With r²SCAN, we obtain for La2Ag15In2 (R-3m) an absorption of a small sphere in water (400 to 700 nm) of 29 μm²/μm³ and an absorption of a small sphere in water (700 to 1350 nm) of 3.3 μm²/μm³.